Calculated properties

compound & symmetry & functional & result \\
\hline
Ba2NdCu3O6 & P4/mmm, no. 123 & r2SCAN+U & mean Bader basin volume (Ba) 23.8 Å³; mean Bader basin volume (Nd) 15.3 Å³; mean Bader basin volume (Cu) 13.9 Å³; mean Bader basin volume (O) 12.7 Å³ \\
VCo$_{3}$ & Pm-3m & DFT-r2SCAN & mean Bader basin volume (V) 9.0 Å³; mean Bader basin volume (Co) 11.4 Å³ \\
TaMoRhPt & Pmmm & DFT-r2SCAN & mean Bader basin volume (Ta) 12.8 Å³; mean Bader basin volume (Mo) 14.0 Å³; mean Bader basin volume (Rh) 15.9 Å³; mean Bader basin volume (Pt) 18.5 Å³ \\
ScZrFe & C2/m & DFT-r2SCAN & mean Bader basin volume (Sc) 14.2 Å³; mean Bader basin volume (Zr) 21.9 Å³; mean Bader basin volume (Fe) 23.2 Å³ \\
YAuAs$_{2}$ & Cmce & DFT-r2SCAN & mean Bader basin volume (Y) 15.1 Å³; mean Bader basin volume (Au) 19.8 Å³; mean Bader basin volume (As) 23.7 Å³ \\
Li4Ir2GaSi & P-4m2 & DFT-r2SCAN & mean Bader basin volume (Li) 3.0 Å³; mean Bader basin volume (Ir) 28.6 Å³; mean Bader basin volume (Ga) 16.9 Å³; mean Bader basin volume (Si) 14.5 Å³ \\
Y$_{2}$CoPt$_{4}$Ge$_{3}$ & P-4m2 & DFT-r2SCAN & mean Bader basin volume (Y) 15.4 Å³; mean Bader basin volume (Co) 12.7 Å³; mean Bader basin volume (Pt) 23.0 Å³; mean Bader basin volume (Ge) 15.2 Å³ \\
HfCo$_{4}$Ru & F-43m & DFT-r2SCAN & mean Bader basin volume (Hf) 12.4 Å³; mean Bader basin volume (Co) 11.7 Å³; mean Bader basin volume (Ru) 17.4 Å³ \\